DFT results

[DFT-LDA] Pd3Cu [I4/mmm]: mean density of states in a window of roughly ±0.2 eV centred on E_F = 1.267 states/eV per atom, average Fermi velocity = 2.508 10⁵ m/s
[DFT (PBE)] (111) PdPt3 surface [Pm-3m], 4.6 Å film (remark: doubtful): mean density of states in a window of roughly ±0.2 eV centred on E_F = 2.092 states/eV per atom
[DFT (PBE)] alpha-Ti [P63/mmc]: mean density of states in a window of roughly ±0.2 eV centred on E_F = 1.083 states/eV per atom, average Fermi velocity = 2.727 10⁵ m/s
[PW91] WGeSi [Cmcm] (remark: doubtful): mean density of states in a window of roughly ±0.2 eV centred on E_F = 0.146 states/eV per atom
[DFT (PBE)] hcp Hf: mean density of states in a window of roughly ±0.2 eV centred on E_F = 0.773 states/eV per atom, average Fermi velocity = 4.033 10⁵ m/s
[DFT (PBEsol)] (11-20) RhCo surface [P-6m2], 7.9 Å film (remark: doubtful): mean density of states in a window of roughly ±0.2 eV centred on E_F = 1.545 states/eV per atom
[DFT (PBEsol)] RuCoNiAl6 [P3m1]: mean density of states in a window of roughly ±0.2 eV centred on E_F = 0.521 states/eV per atom
[DFT-LDA] (100) LaNi2Ge2 surface [I4/mmm], 8.3 Å film: mean density of states in a window of roughly ±0.2 eV centred on E_F = 0.651 states/eV per atom
[DFT (PBEsol)] (110) Ni2AuBi surface [Fm-3m], 8.9 Å film: mean density of states in a window of roughly ±0.2 eV centred on E_F = 0.796 states/eV per atom
[DFT (PBE)] WMnAs [P4/nmm]: mean density of states in a window of roughly ±0.2 eV centred on E_F = 0.986 states/eV per atom, VRH shear modulus G = 37.54 GPa, isotropic Young's modulus in the Voigt–Reuss–Hill (VRH) scheme = 106.2 GPa, elastic tensor component C11 = 210.7 GPa, elastic tensor component C12 = 199.2 GPa, elastic tensor component C13 = 171.7 GPa
[WC] rock-salt ScSb [Fm-3m], (001) surface, 11.8 Å film: mean density of states in a window of roughly ±0.2 eV centred on E_F = 0.177 states/eV per atom
[DFT (PBE)] Ti3MoCo2 [Fmm2], (110) surface, 8.6 Å film: mean density of states in a window of roughly ±0.2 eV centred on E_F = 1.286 states/eV per atom
[DFT (PBE)] (11-20) CoNiSi4 surface [R-3m], 7.6 Å film (remark: doubtful): mean density of states in a window of roughly ±0.2 eV centred on E_F = 0.403 states/eV per atom
[PBEsol+D3(BJ)] SrAlGe, (11-20)-oriented slab, about 11 Å thick (on the ordered crystal's own axes): mean density of states in a window of roughly ±0.2 eV centred on E_F = 0.451 states/eV per atom
[SCAN] (010) MoWSi4 surface [Cmmm], 11.7 Å film: mean density of states in a window of roughly ±0.2 eV centred on E_F = 0.265 states/eV per atom
[r2SCAN meta-GGA] (100) Ti2V2CN surface [C2/m], 6.8 Å film: mean density of states in a window of roughly ±0.2 eV centred on E_F = 0.657 states/eV per atom, near-E_F spin polarization = 5.40 %, maximum local spin moment = 1.393 Bohr magnetons
[DFT (PBEsol)] (111) bcc Au surface, 13.1 Å film: mean density of states in a window of roughly ±0.2 eV centred on E_F = 0.268 states/eV per atom
[r2SCAN meta-GGA] (110) L10 NiFe surface [P4/mmm], 5.2 Å film: mean density of states in a window of roughly ±0.2 eV centred on E_F = 0.866 states/eV per atom, near-E_F spin polarization = -60.05 %, maximum local spin moment = 3.138 Bohr magnetons
[DFT (PBE)] rock-salt SnP [Fm-3m], (001) surface, 11.2 Å film: mean density of states in a window of roughly ±0.2 eV centred on E_F = 0.443 states/eV per atom
[vdW-DF-cx] (010) Pd4Au3Ag2In3 surface [Imm2], 18.9 Å film: mean density of states in a window of roughly ±0.2 eV centred on E_F = 0.375 states/eV per atom
[DFT-LDA] BaZrTe6 [Amm2], 2D sheet, 1 layer: mean density of states in a window of roughly ±0.2 eV centred on E_F = 0.419 states/eV per atom
[revPBE] Sc2In, (10-10)-oriented slab, about 9 Å thick: mean density of states in a window of roughly ±0.2 eV centred on E_F = 0.918 states/eV per atom
[DFT (PBE)] CuO, (101)-oriented slab, about 10 Å thick, with Se for the outermost O: mean density of states in a window of roughly ±0.2 eV centred on E_F = 0.502 states/eV per atom
[DFT (PBEsol)] Cu2TlSe2 [I4/mmm]: mean density of states in a window of roughly ±0.2 eV centred on E_F = 0.448 states/eV per atom
[vdW-DF-cx] (100) PdNi surface [Pmmn], 5.4 Å film: mean density of states in a window of roughly ±0.2 eV centred on E_F = 1.972 states/eV per atom, near-E_F spin polarization = -82.67 %, maximum local spin moment = 0.941 Bohr magnetons
[DFT (PBE)] (110) HfPtBi surface [I4mm], 12.1 Å film (remark: doubtful): mean density of states in a window of roughly ±0.2 eV centred on E_F = 0.555 states/eV per atom
[r2SCAN meta-GGA] (100) In3P2As surface [I4/mmm], 3.9 Å film (remark: doubtful): mean density of states in a window of roughly ±0.2 eV centred on E_F = 0.234 states/eV per atom
[DFT (PBE)] (10-10) alpha-NiS surface, 11.9 Å film: mean density of states in a window of roughly ±0.2 eV centred on E_F = 0.728 states/eV per atom
[DFT (PBEsol)] (110) TiTaC2 surface [P4/mmm], 4.4 Å film: mean density of states in a window of roughly ±0.2 eV centred on E_F = 0.362 states/eV per atom
[DFT (PBE)] La3Mg [Pm-3m], (111) surface, 11.6 Å film: mean density of states in a window of roughly ±0.2 eV centred on E_F = 1.461 states/eV per atom
[DFT (PBE)] (010) HfFeSi surface [Pnma], 7.9 Å film (remark: doubtful): mean density of states in a window of roughly ±0.2 eV centred on E_F = 0.940 states/eV per atom
[PBE+D3(BJ)] VS2 [R-3m], sheet, 1 layer: mean density of states in a window of roughly ±0.2 eV centred on E_F = 0.784 states/eV per atom